Calculations on gaseous SnFBr2 (name: dibromofluorotin) with ωB97M-V//ωB97X-D3(BJ) yield a Br 4p contribution to the hole orbital after ionisation without geometry relaxation of 39 %, a Sn 5s contribution to the hole orbital after ionisation without geometry relaxation of 28 %, a Sn 5p contribution to the hole orbital after ionisation without geometry relaxation of 23 %, a F 2p contribution to the hole orbital after ionisation without geometry relaxation of 7 % and a root-mean-square (RMS) radius of the orbital from which the electron is removed in vertical ionization of 2.1 Å. With ωB97M-V//ωB97X-D3(BJ), we obtain for gaseous BBr3(SMe2) (name: tribromo(dimethyl sulfide)boron) a Br 4p contribution to the hole orbital after ionisation without geometry relaxation of 100 % and a root-mean-square (RMS) radius of the orbital from which the electron is removed in vertical ionization of 2.3 Å.